{"compound": "Sc4C2F", "space_group": "R-3m", "system": "neutral fluorine interstitial, 28-atom simulation cell", "method": "HSE06", "remark": "doubtful: the cells may differ in a second way, such as a distortion that only some of them made, so their differences needn't come from the stated change", "electronic density of states near the Fermi level (within about 0.4 eV) [states/eV per atom]": 0.295}
{"compound": "Cd3ZnS4", "space_group": "Cc", "system": "neutral Cd vacancy (site 3 of 3), 32-atom cell", "method": "r2SCAN", "remark": "doubtful: the moment doesn't fit the electron count, so bands are partly filled on this k-mesh", "total magnetization of the cell [μ_B]": 1.685, "largest local spin magnetic moment μ_spin [μ_B]": 0.350}
{"compound": "MgCdZn2O4", "space_group": "P2/m", "system": "neutral missing magnesium atom, 32-atom simulation cell", "method": "HSE06", "remark": "doubtful: the run may have ended in a false, metastable or unconverged electronic or spin state", "calculated largest spacing between adjacent energy levels near the Fermi level [eV]": 2.369, "calculated HOMO-LUMO gap [eV]": 0.000}
{"compound": "B19 TiPt", "space_group": "Pmma", "method": "HSEsol", "electronic density of states near the Fermi level (within about 0.4 eV) [states/eV per atom]": 0.598}
{"compound": "MgAl11N8As4", "space_group": "Cm", "system": "close pair", "method": "PBEsol+D3(BJ)", "electronic density of states near the Fermi level (within about 0.4 eV) [states/eV per atom]": 0.100}
{"compound": "TiPt2S5Se", "space_group": "P3m1", "method": "rVV10", "bulk elastic modulus [GPa]": 47}
{"compound": "Zn7Al(100) surface", "space_group": "I4/mmm", "system": "9.7 Å thick layer", "method": "HSE06", "electron work function [eV]": 4.39}
{"compound": "Ga2AlIn3N6", "space_group": "P1", "method": "r2SCAN", "atomic volume [Å³ per atom]": 13.2}
{"compound": "Ta5MoN6", "space_group": "P-6", "method": "TM", "remark": "doubtful: it includes the strain energy of another functional's geometry", "ΔE_f [eV atom⁻¹]": -1.06}
{"compound": "kesterite Cu2ZnGeS4", "space_group": "I-4", "system": "phosphorus incorporated on the zinc sublattice, substituted fraction x = 1/5", "expt.": "undoped Cu2ZnGeS4 (kesterite, I-4): band gap = 1.85 eV (direct)", "method": "Hartree-Fock", "calculated largest spacing between adjacent energy levels near the Fermi level [eV]": 8.406, "calculated HOMO-LUMO gap [eV]": 8.406}
{"compound": "orthorhombic CuGeO3", "system": "platinum incorporated on the copper sublattice, substituted fraction x = 1/6", "method": "r2SCAN", "remark": "not the ground state; doubtful: it includes the strain energy of another functional's geometry", "substitutional energy [eV]": 1.37}
{"compound": "MgZn2HgSe2Te2", "space_group": "Pm", "method": "B1WC", "energy relative to the composition-weighted average of Zn3HgSe2Te2 and Mg3HgSe2Te2 in their Amm2 forms [meV per atom]": 8.998}
{"compound": "Ti2Fe3Pt4", "space_group": "C2/m", "method": "PBEsol+DMFT", "calculated E_g [eV]": 0.00}
{"compound": "FeB", "space_group": "Cmcm", "system": "cobalt incorporated on the iron sublattice, substituted fraction x = 1/12", "method": "r2SCAN", "electronic density of states near the Fermi level (within about 0.4 eV) [states/eV per atom]": 0.485, "spin polarization near the Fermi level [%]": -48.34, "total magnetization of the cell [μ_B]": 21.91, "largest local spin magnetic moment μ_spin [μ_B]": 2.131}
{"compound": "TaWMo6", "space_group": "P4/mmm", "system": "neutral Mo vacancy (site 1 of 3), 32-atom cell", "method": "r2SCAN", "electronic density of states near the Fermi level (within about 0.4 eV) [states/eV per atom]": 0.579}
{"compound": "Ag2HgSiSe2Te2", "space_group": "C2", "system": "neutral copper in an interstitial position, vs. pure elements, 32 atoms/cell", "method": "r²SCAN+SOC", "remark": "doubtful: it includes the strain energy of another functional's geometry", "E_f [eV]": 1.08}
{"compound": "Ta5Mo", "space_group": "C2/m", "method": "PET-OMat-S (machine-learned potential)", "ΔE_f [eV atom⁻¹]": -0.06}
{"compound": "MnPt5P", "space_group": "P4/mmm", "system": "neutral nitrogen in an interstitial position, 28-atom simulation cell", "method": "HISS", "total magnetization of the cell [μ_B]": 19.38, "largest local spin magnetic moment μ_spin [μ_B]": 4.517}
{"compound": "Cu2HfS3(110) surface", "space_group": "C2/m", "system": "3.6 Å thick layer", "method": "HSE06", "calculated min. direct gap [eV]": 2.289}
{"compound": "Ag12AlGa5", "space_group": "P-62m", "method": "r²SCAN+rVV10", "electronic density of states near the Fermi level (within about 0.4 eV) [states/eV per atom]": 0.294, "energy relative to the composition-weighted average of Ag2Al and Ag2Ga in their P-62m forms [meV per atom]": -0.131}
{"compound": "Cd3SnS2TeSe", "space_group": "Pmm2", "method": "HSE06", "electronic density of states near the Fermi level (within about 0.4 eV) [states/eV per atom]": 0.099}
{"compound": "ZrCuGa(11-20) surface", "space_group": "P-6m2", "system": "8.3 Å thick layer", "method": "HSE06", "remark": "doubtful: the cells may differ in a second way, such as a distortion that only some of them made, so their differences needn't come from the stated change", "electronic density of states near the Fermi level (within about 0.2 eV) [states/eV per atom]": 0.634}
{"compound": "AgInBi(110) surface", "space_group": "F-43m", "system": "7.2 Å thick layer", "method": "r²SCAN+SOC", "surface formation energy [J/m2]": 0.39}
{"compound": "TlGaSe2", "space_group": "I4/mcm", "expt.": "TlGaSe2 (C2/c): band gap = 1.93 eV (indirect)", "method": "GW (G₀W₀@HSE06)", "calculated E_g [eV]": 1.16}
{"compound": "Ru2Co3Ni", "space_group": "Pm", "system": "neutral boron in an interstitial position, 36-atom simulation cell", "method": "PBEsol", "electronic density of states near the Fermi level (within about 0.4 eV) [states/eV per atom]": 1.251, "spin polarization near the Fermi level [%]": -10.04, "total magnetization of the cell [μ_B]": 24.27, "largest local spin magnetic moment μ_spin [μ_B]": 1.680}
{"compound": "Rb4Al2InGa3", "space_group": "Cm", "method": "r2SCAN", "energy relative to the composition-weighted average of Rb4Al5In and Rb4InGa5 in their Imm2 forms [meV per atom]": -20.41}
{"compound": "Sc3HfAl8", "space_group": "R3m", "system": "yttrium incorporated on the scandium sublattice (next to 12 Al, 1 Hf and 3 Sc), substituted fraction x = 1/12", "method": "vdW-DF-cx", "electronic density of states near the Fermi level (within about 0.4 eV) [states/eV per atom]": 0.502}
{"compound": "SnGe10Si", "space_group": "P3m1", "system": "neutral missing silicon atom, vs. pure elements, 48 atoms/cell", "method": "BEEF-vdW", "remark": "doubtful: it includes the strain energy of another functional's geometry", "E_f [eV]": 1.35}
{"compound": "tarbuttite (HZn2PO5)", "system": "antimony incorporated on the zinc sublattice (site 2 of 2), 12.5% Sb doping", "method": "r2SCAN", "total magnetization of the cell [μ_B]": 1, "largest local spin magnetic moment μ_spin [μ_B]": 0.368}
{"compound": "Ti2Sn2S5Se3", "space_group": "Cm", "system": "phosphorus incorporated on the sulfur sublattice (site 3 of 4), substituted fraction x = 1/10", "method": "LDA", "calculated HOMO-LUMO gap [eV]": 0.000}
{"compound": "MgBe2Te3(010) surface", "space_group": "Cc", "system": "6.3 Å thick layer", "method": "mBEEF", "CBM depth below vacuum [eV]": 3.48}
{"compound": "MgRhNiIn", "space_group": "F-43m", "system": "(110) surface, 8.8 Å film", "method": "PBEsol", "electronic density of states near the Fermi level (within about 0.2 eV) [states/eV per atom]": 0.535}